First-principles data

Calculations on B on Si's site next to Si on N's site in beta-Si3N4 (P63/m) (on the N site with 3 Si neighbours at a mean 1.73 Å, net spin 0 μB at charge 0 and 1 μB at charge -1) with HISS (remark: the same atoms are lower as another defect; one charge is never the lowest (negative U); such values missed their lab check) yield a vertical emission energy if radiative (electron capture at charge 0) of 0.18 eV, a vertical photoionization energy (electron release from charge -1) of 2.97 eV, a vertical emission energy if radiative (hole capture at charge -1) of 3.66 eV and a vertical photoionization energy (hole release from charge 0) of 6.44 eV.
Calculations on N on O's site next to a vacancy of O in monoclinic HfO2 (P21/c) (on the O site with 4 Hf neighbours at a mean 2.20 Å and the O site with 3 Hf neighbours at a mean 2.08 Å, net spin 1 μB at charge 0 and 0 μB at charge -1, in a metastable form at charge -1) with HSE (remark: the host also self-traps holes; such energies were too low in their lab check) yield a vertical emission energy if radiative (hole capture at charge -1) of 3.48 eV and a vertical photoionization energy (hole release from charge 0) of 5.48 eV.
Calculations on Co on Ti's site in anatase TiO2 (I41/amd) (net spin 3 μB at charge +2 and 2 μB at charge +1, in a metastable form at charge +1) with HISS (remark: the same atoms are lower as another defect; the spin is unsure; such values missed their lab check) yield a vertical emission energy if radiative (electron capture at charge +2) of 2.39 eV and a vertical photoionization energy (electron release from charge +1) of 4.11 eV.
With HSE, we obtain for a Ga_{i} center in zinc-blende GaP (net magnetization 0 μB (q = +3), 1 μB (q = +2)) (remark: such energies were too low in their lab check) a vertical emission energy if radiative (electron capture at charge +3) of 1.85 eV, a vertical photoionization energy (electron release from charge +2) of 2.13 eV, a vertical emission energy if radiative (hole capture at charge +2) of 0.13 eV and a vertical photoionization energy (hole release from charge +3) of 0.40 eV.
With HSE, we obtain for a V_{Al} center in theta-Al2O3 (Al site type: 4 × O at mean 1.77 Å, spin polarization 1 μB at q = -2 and 0 μB at q = -3) (remark: an unsure charge correction; such energies were too low in their lab check) a vertical emission energy if radiative (electron capture at charge -2) of 2.67 eV, a vertical photoionization energy (electron release from charge -3) of 5.55 eV, a vertical emission energy if radiative (hole capture at charge -3) of 1.02 eV and a vertical photoionization energy (hole release from charge -2) of 3.91 eV.
Calculations on V_{Ga}–S_{N} in wurtzite GaN (net magnetization 2 μB (q = 0), 1 μB (q = -1)) with r²SCAN (remark: such energies were too low in their lab check) yield a vertical emission energy if radiative (electron capture at charge 0) of 0.92 eV, a vertical photoionization energy (electron release from charge -1) of 1.74 eV, a vertical emission energy if radiative (hole capture at charge -1) of 0.62 eV and a vertical photoionization energy (hole release from charge 0) of 1.44 eV.
Calculations on H_{i}–Y_{Zr} in ordered Hf0.5Zr0.5O2 (Pc, no. 7) (overall spin moment 1 μB when the defect charge is -1, 0 μB when it is -2, metastable arrangement when it is -1) with DD-r²SCAN (remark: one charge is never the lowest (negative U); the host also self-traps holes; such values missed their lab check) yield a vertical emission energy if radiative (hole capture at charge -2) of 0.94 eV and a vertical photoionization energy (hole release from charge -1) of 5.36 eV.
Calculations on Os on In's site in bixbyite In2O3 (Ia-3) (on the In site with 6 O neighbours at a mean 2.18 Å, net spin 2 μB at charge +3 and 3 μB at charge +2, in a metastable form at charge +3) with r²SCAN (remark: one charge would lose its carrier to a band; such energies were too low in their lab check) yield a vertical emission energy if radiative (electron capture at charge +3) of 1.06 eV.